Simulation summary

- Cs2P3 in Fddd: r²SCAN+rVV10 hole effective mass along the c axis 3.6 mₑ, b-axis hole effective mass 4.9 mₑ, mh* along a 5.2 mₑ